IrF2 adsorbed on Ir(111); rev-vdW-DF2; shortest bond between an Ir atom of the adsorbate and an Ir atom of the surface: 2.42 Å; adsorbate Ir–F bond length: 1.92 Å